First-principles data

At the DFT-PBEsol level, Pb4Mg2S3Se3 [C2/m, monoclinic] (remark: doubtful) shows a mean electron effective mass of 0.21 electron masses.
At the DFT-HSE06 level, Ca2Zn2SeTe3 [Cm, monoclinic] shows a mean electron effective mass of 0.25 electron masses.
At the MS-PBEl level, K2TlAsI6 [R3, rhombohedral] shows a mean electron effective mass of 0.36 electron masses.
According to DFT-PBEsol, GaAuO3 [Cmmm] (remark: doubtful) has a mean electron effective mass of 1.66 electron masses.
According to DFT-r2SCAN, Cs2RbKH4 [Cmmm] (remark: doubtful) has a mean electron effective mass of 0.51 electron masses.
According to HSEsol, Tl2CdF4 [I4/mmm] has a mean electron effective mass of 0.51 electron masses.
At the DFT-r2SCAN level, NaLaAuBi [F-43m, cubic] shows a mean electron effective mass of 0.15 electron masses.
According to r2SCAN+D3(BJ)-ATM, BaSrHf2O6 [R3, rhombohedral] has a mean electron effective mass of 0.47 electron masses.